First-principles data

1. ZrOs2Sn in Fm-3m, #225: optB86b-vdW reciprocal of the direction-averaged inverse hole effective mass 0.133 mₑ, Hill-averaged shear modulus GH 87.03 GPa, Hill Young's modulus EH 231.7 GPa, elastic constant C11 307.9 GPa, elastic constant C12 189.0 GPa
2. C2H4As4 in Cc, #9: r2SCAN+D3(BJ) (remark: doubtful) reciprocal of the direction-averaged inverse hole effective mass 1.067 mₑ
3. In4Ga2Se5S in P3m1, #156: TASK reciprocal of the direction-averaged inverse hole effective mass 0.429 mₑ
4. silver gallium selenide in Ibam, #72: mTASK reciprocal of the direction-averaged inverse hole effective mass 0.779 mₑ
5. Ag2InGaO4 in P-3m1, #164: r2SCAN+D4 (remark: doubtful) reciprocal of the direction-averaged inverse hole effective mass 1.234 mₑ
6. dibarium trisilicate in P2_1, #4, -0.75% biaxial strain in the (001) plane: GGA-PBEsol (remark: doubtful) reciprocal of the direction-averaged inverse hole effective mass 4.718 mₑ
7. cinnabar-type mercury selenide, +2.4% shear strain between [11-20] and [1-100]: TASK reciprocal of the direction-averaged inverse hole effective mass 0.948 mₑ, median optical transition energy 4.366 eV [lab value: unstrained HgSe (zinc blende, F-43m): hole mass 0.78 m_e]
8. NaLi2Ba3SbBi2 in Ima2, #46: GGA-PBEsol reciprocal of the direction-averaged inverse hole effective mass 0.174 mₑ, energy per atom referenced to the Amm2 atomic arrangement 3.766 meV atom⁻¹
9. wurtzite cadmium telluride in P6_3mc, #186, +1.6% biaxial strain in the (10-10) plane, other dimensions held: GGA-PBEsol reciprocal of the direction-averaged inverse hole effective mass 0.163 mₑ, E_strained − E_unstrained 4.534 meV atom⁻¹, mean in-plane stress (negative in compression) 1.418 GPa [lab value: unstrained CdTe (F-43m): hole mass 0.72 m_e]
10. Rb2GeBr2I2 in I4/mmm, #139: GGA-PBEsol reciprocal of the direction-averaged inverse hole effective mass 0.147 mₑ, Hill-averaged shear modulus GH 6.99 GPa, Hill Young's modulus EH 18.37 GPa, elastic constant C11 41.43 GPa, elastic constant C12 7.81 GPa
11. Ba5TaSb3O15 in P3m1, on the lattice of Sr5TaSb3O15: GGA-PBEsol (remark: doubtful) reciprocal of the direction-averaged inverse hole effective mass 1.601 mₑ
12. Sc2VAsO8 in I-4, #82, +2% uniaxial strain along [001], other dimensions held: GGA-PBEsol (remark: doubtful) reciprocal of the direction-averaged inverse hole effective mass 2.470 mₑ
13. NaBeSb in P4/nmm: MS2 reciprocal of the direction-averaged inverse hole effective mass 0.246 mₑ
14. C2H6Br5SeTa in Cmc21: rVV10 reciprocal of the direction-averaged inverse hole effective mass 2.064 mₑ
15. BeCdSnO4 in I-4, #82: GGA-PBEsol reciprocal of the direction-averaged inverse hole effective mass 2.103 mₑ, Hill-averaged shear modulus GH 33.82 GPa, Hill Young's modulus EH 89.96 GPa, elastic constant C11 163.8 GPa, elastic constant C12 88.61 GPa
16. Zr3TiO8 in Pmm2, #25: TPSS reciprocal of the direction-averaged inverse hole effective mass 1.599 mₑ